DFT results

| Compound | Space group | Case | Functional | Bulk modulus [GPa] |
|---|---|---|---|---|
| In4 Se8 Sn1 | R3m | - | PET-OMAD-S (machine-learned potential) | 43 |
| As1 Cl6 Cs1 | F4̄3m | on the lattice of CsVCl6 | HSE06 hybrid DFT | 5 |
| MgSc4Ir2 | R-3m | - | MACE-MPA-0 (machine-learned potential) | 95 |
| Al1 La1 Pt1 | C2/m | on the lattice of LaNiAl | GGA-PBEsol | 118 |
| C3 Ge5 Si7 Ta1 | R3m | - | PET-MAD-S 1.6 (machine-learned potential) | 110 |
| Bi4 Ta3 | I4/mmm | - | MACE-MPA-0 (machine-learned potential) | 26 |
| Ge1 Li1 Lu1 Ni1 | F4̄3m | - | GGA-PBEsol | 105 |
| Cd3Be2Se4Te | Imm2 | - | GGA-PBEsol | 53 |
| Pd2NiSn | P4/mmm | - | r2SCAN meta-GGA | 173 |
| Cd2 Hg4 Se3 Te3 | P3m1 | - | r2SCAN meta-GGA | 44 |
| Ba1 Cd4 Ge1 Si2 | P4/mmm | - | SevenNet-0 (machine-learned potential) | 51 |
| In2Al4As5P | P3m1 | - | GGA-PBEsol | 68 |
| Na2 S1 Se3 Sn1 Zn1 | Cm | - | GGA-PBEsol | 34 |
| Au3 S4 Zr1 | P4̄3m | - | PET-OMat-S (machine-learned potential) | 33 |
| Fe2 Ni4 Pt1 | Imm2 | - | PET-OMat-S (machine-learned potential) | 114 |
| PdNi2 | C2/m | - | EAM (force field) | 148 |